Calculated properties

Q: What does PBEsol give for a neutral H interstitial in Pd6B in No. 15 (42-atom cell, B-rich growth conditions)?
A: The defect formation enthalpy ΔHf is -0.3 eV.

Q: What does WC give for the neutral W vacancy (6-fold site) in AlWTa2C2 in No. 156 (48-atom host supercell, chemical potentials taken from the elemental phases) (remark: doubtful: it includes the strain energy of another functional's geometry)?
A: The defect formation enthalpy ΔHf is 0.4 eV.